First-principles data

bismuth yttrium indium oxide (Bi4Y3InO12) [P1] was studied in DFT-r2SCAN, where its ρ equals 7.744 g cm⁻³, its average nearest-neighbor distance ⟨dNN⟩ equals 2.200 Å, its lattice parameter a equals 5.731 Å, its b lattice parameter equals 6.131 Å, its c equals 8.602 Å and its mean interatomic distance between indium and its 6 nearest neighbouring atoms equals 2.212 Å.
ScBi2SeS3Cl [Cm] was studied in DFT-PBEsol, where its ρ equals 6.081 g cm⁻³, its average nearest-neighbor distance ⟨dNN⟩ equals 2.678 Å, its lattice parameter a equals 12.25 Å, its b lattice parameter equals 3.852 Å, its c equals 8.610 Å and its lattice angle β of the conventional cell equals 115.1 degrees.
Ba3SrCu2Si4O14 [Cm] was studied in DFT-HSE06, where its ρ equals 4.461 g cm⁻³, its average nearest-neighbor distance ⟨dNN⟩ equals 1.813 Å, its lattice parameter a equals 11.63 Å, its b lattice parameter equals 11.77 Å, its c equals 5.238 Å and its lattice angle β of the conventional cell equals 90.35 degrees.
cesium rubidium strontium chloride (CsRbSr2Cl6) [Cmmm] was studied in DFT-HSE06, where its ρ equals 2.851 g cm⁻³, its average nearest-neighbor distance ⟨dNN⟩ equals 2.999 Å, its lattice parameter a equals 11.08 Å, its b lattice parameter equals 11.09 Å, its c equals 5.747 Å and its mean interatomic distance between cesium and its 8 nearest neighbouring atoms equals 3.721 Å.
the Ni-Co-Cu-Al compound Ni6Co4CuAl [Imm2] was studied in DFT-PBEsol, where its ρ equals 8.832 g cm⁻³, its average nearest-neighbor distance ⟨dNN⟩ equals 2.438 Å, its lattice parameter a equals 3.480 Å, its b lattice parameter equals 7.015 Å, its c equals 10.45 Å and its mean interatomic distance between copper and its 12 nearest neighbouring atoms equals 2.473 Å.
Within DFT-HSE06, calcium tin sulfide (Ca2SnS4) [Pbam] is found to have a ρ of 3.401 g cm⁻³, an average nearest-neighbor distance ⟨dNN⟩ of 2.618 Å, a lattice parameter a of 7.078 Å, a b lattice parameter of 11.44 Å, a c of 3.945 Å and a mean S NN distance of 2.556 Å. Experiment gives Ca2SnS4 (orthorhombic, Pnma) a density of 2.9256 g/cm³ (calculated from X-ray cell).
AgCuAlGaSe4 [Pm] was studied in DFT-r2SCAN, where its ρ equals 5.225 g cm⁻³, its average nearest-neighbor distance ⟨dNN⟩ equals 2.436 Å, its lattice parameter a equals 7.133 Å, its b lattice parameter equals 3.941 Å, its c equals 7.138 Å and its lattice angle β of the conventional cell equals 112.4 degrees.
CsRbPtBi2 [Cmcm] was studied in DFT-HSE06, where its ρ equals 6.863 g cm⁻³, its average nearest-neighbor distance ⟨dNN⟩ equals 3.099 Å, its lattice parameter a equals 7.751 Å, its b lattice parameter equals 14.72 Å, its c equals 7.054 Å and its mean interatomic distance between cesium and its 2 nearest neighbouring atoms equals 3.929 Å.
Within DFT-r2SCAN, the Nb-V-Mo-Al compound NbV3Mo2Al2 [C2] is found to have a ρ of 6.903 g cm⁻³, an average nearest-neighbor distance ⟨dNN⟩ of 2.514 Å, a lattice parameter a of 6.932 Å, a b lattice parameter of 6.968 Å, a c of 4.897 Å and a lattice angle β of the conventional cell of 90.76 degrees.
Within DFT-HSE06, lanthanum cobalt nickel oxide (La4Co3NiO10) [P-1] is found to have a ρ of 6.799 g cm⁻³, an average nearest-neighbor distance ⟨dNN⟩ of 1.996 Å, a lattice parameter a of 5.569 Å, a b lattice parameter of 5.582 Å, a c of 7.521 Å and a mean interatomic distance between nickel and its 4 nearest neighbouring atoms of 2.039 Å.
Ba4Y4Sb3As [Amm2] was studied in DFT-r2SCAN, where its ρ equals 5.290 g cm⁻³, its average nearest-neighbor distance ⟨dNN⟩ equals 3.288 Å, its lattice parameter a equals 6.878 Å, its b lattice parameter equals 6.872 Å, its c equals 17.87 Å and its mean interatomic distance between arsenic and its 4 nearest neighbouring atoms equals 3.075 Å.
Within DFT-r2SCAN, the Ti-Hf-In compound Ti12Hf3In [Imm2] is found to have a ρ of 6.873 g cm⁻³, an average nearest-neighbor distance ⟨dNN⟩ of 2.897 Å, a lattice parameter a of 5.985 Å, a b lattice parameter of 9.510 Å, a c of 10.40 Å and a mean interatomic distance between indium and its 12 nearest neighbouring atoms of 2.982 Å.